{"formula": "quartz (O₂Si)", "sg": "P3₂21, No. 154", "case": "complex of a substitutional C impurity at the Si site and a H interstitial (C_Si–Hᵢ), total magnetic moment 0 μB for q = +1 and 1 μB for q = 0, metastable configuration at q = +1", "xc": "r2SCAN", "remark": "it has rearranged away from the named sites; one charge is never the lowest (negative U)", "ΔQ (+1/0) [amu^½ Å]": 2.58, "largest shift in atomic position between the relaxed +1 and 0 charge states [Å]": 0.61}
{"formula": "monoclinic HfO2", "sg": "P21/c", "case": "C on O's site next to Sn on Hf's site, on the O site with 3 Hf neighbours at a mean 2.08 Å, net spin 1 μB at charge +1 and 2 μB at charge 0", "xc": "DD-r2SCAN", "remark": "one charge is never the lowest (negative U); the spin is unsure", "ΔQ (+1/0) [amu^½ Å]": 6.32, "largest shift in atomic position between the relaxed +1 and 0 charge states [Å]": 0.88}
{"formula": "4H-CSi", "case": "complex of a substitutional Be impurity at the Si site and a substitutional Cl impurity at the C site (BeSi–ClC), hexagonal (h) C site and quasicubic (k) Si site, spin moment 0 μB (q = +1) and 1 μB (q = 0), metastable at q = +1", "xc": "HSE06", "remark": "depends on the cell's size", "ΔQ (+1/0) [amu^½ Å]": 1.46, "largest shift in atomic position between the relaxed +1 and 0 charge states [Å]": 0.25}
{"formula": "c-In₂O₃", "case": "complex of a substitutional Sn impurity at the In site and an O vacancy (SnIn–VO), at the In site with 6 O neighbors (average distance 2.19 Å), spin moment 1 μB in the +2 charge state and 0 μB in the +1 charge state", "xc": "r2SCAN", "remark": "one charge is never the lowest (negative U); the pair isn't bound at some charges", "ΔQ (+2/+1) [amu^½ Å]": 3.18, "largest shift in atomic position between the relaxed +2 and +1 charge states [Å]": 0.22}
{"formula": "oxygen interstitial near the heterointerface of an amorphous Al₂O₃ film on amorphous InGaZnO₄", "case": "d = 4.4 Å from interface 1 into a-InGaZnO₄, bonding: 2 O (q = +2), 2 Ga + 1 Zn (q = -2)", "xc": "HSE06", "remark": "one site in one model; the glass itself may hold the carrier; includes a wider rearrangement of the stack; the defect moves or rebonds away from this site; its depth differs with its charge; this method missed its lab check; includes rebonding", "ΔQ (+2/0) [amu^½ Å]": 32.2}
{"formula": "diamond cubic Si", "sg": "Fd-3m", "case": "C on Si's site next to interstitial Co, net spin 2 μB at charge +1 and 1 μB at charge 0", "xc": "HISS", "remark": "the pair isn't bound at some charges", "ΔQ (+1/0) [amu^½ Å]": 2.42, "largest shift in atomic position between the relaxed +1 and 0 charge states [Å]": 0.18}
{"formula": "hexagonal GaN", "case": "complex of a substitutional B impurity at the Ga site and a substitutional Fe impurity at the Ga site (BGa–FeGa), spin magnetic moments of 4 and 5 μB in charge states +1 and 0, respectively", "xc": "HISS", "remark": "may be a broken-symmetry spin state", "ΔQ (+1/0) [amu^½ Å]": 4.14, "largest shift in atomic position between the relaxed +1 and 0 charge states [Å]": 0.59}
{"formula": "β-Si3N4", "sg": "P63/m", "case": "C on Si's site, net spin 1 μB at charge -3 and 0 μB at charge -4", "xc": "HSE06", "remark": "one charge is never the lowest (negative U); it has rearranged away from the named sites; the same atoms are lower as another defect; an unsure charge correction", "ΔQ (-3/-4) [amu^½ Å]": 4.68, "largest shift in atomic position between the relaxed -3 and -4 charge states [Å]": 0.57}
{"formula": "interstitial O near the interface of SiO2 on the polar faces of GaN", "case": "0.2 Å into the GaN from interface 1, the Ga face, (0001), of GaN against SiO2, bonded to 4 Ga at charge +2, bonded to 3 Ga at charge -2", "xc": "HSE06", "remark": "one site in one model; not converged with the cell's size; its depth differs with its charge; this method missed its lab check; includes rebonding", "ΔQ (0/-1) [amu^½ Å]": 17.9}
{"formula": "InGaZnO4", "sg": "P2/m", "case": "Hf on In's site next to interstitial F, with its cations ordered, on the In site with 6 O neighbours at a mean 2.19 Å, net spin 0 μB at charge +2 and 1 μB at charge +1", "xc": "HISS", "remark": "the same atoms are lower as another defect", "ΔQ (+2/+1) [amu^½ Å]": 4.66, "largest shift in atomic position between the relaxed +2 and +1 charge states [Å]": 0.47}
{"formula": "theta-Al₂O₃", "case": "substitutional Si impurity at the Al site (SiAl), at the Al site with 4 O neighbors (average distance 1.77 Å), spin moment 1 μB in the 0 charge state and 0 μB in the -1 charge state", "xc": "HISS", "remark": "one charge is never the lowest (negative U)", "ΔQ (0/-1) [amu^½ Å]": 1.70, "largest shift in atomic position between the relaxed 0 and -1 charge states [Å]": 0.15}
{"formula": "O vacancy near the interface of amorphous SiO₂ on one-layer MoS₂", "case": "at a depth of 1.8 Å in amorphous SiO₂ from interface 1, 2-fold coordinated by Si", "xc": "HSE06+D3(BJ)", "remark": "one site in one model; one charge is only metastable; includes a wider rearrangement of the stack; not converged with the cell's size; this method missed its lab check; includes rebonding", "ΔQ (+1/0) [amu^½ Å]": 18.1}
{"formula": "baddeleyite (O₂Zr)", "case": "substitutional Cu impurity at the Zr site (CuZr), spin magnetic moments of 0 and 1 μB in charge states -1 and -2, respectively", "xc": "HSE06", "remark": "the spin is unsure", "ΔQ (-1/-2) [amu^½ Å]": 2.05, "largest shift in atomic position between the relaxed -1 and -2 charge states [Å]": 0.16}
{"formula": "wurtzite ZnO", "sg": "P63mc", "case": "Mo on Zn's site, net spin 1 μB at charge +3 and 2 μB at charge +2", "xc": "DD-r2SCAN", "ΔQ (+3/+2) [amu^½ Å]": 2.67, "largest shift in atomic position between the relaxed +3 and +2 charge states [Å]": 0.20}
{"formula": "interstitial H near the interface of ZrO₂/SiO₂ on Si(001)", "case": "interface 2, first SiO₂/ZrO₂ contact, site 2.4 Å inside a-ZrO₂, coordinated by 1 O at q = +1, by 2 Zr at q = -1", "xc": "HSE06", "remark": "one site in one model; a metastable level; the H stays a proton, with its electrons on the stack's own atoms; this method missed its lab check; includes rebonding", "ΔQ (0/-1) [amu^½ Å]": 14.8}
{"formula": "tetragonal GeO₂", "case": "substitutional Co impurity at the Ge site (CoGe), spin magnetic moments of 1 and 0 μB in charge states 0 and -1, respectively", "xc": "HSE06", "ΔQ (0/-1) [amu^½ Å]": 0.86, "largest shift in atomic position between the relaxed 0 and -1 charge states [Å]": 0.05}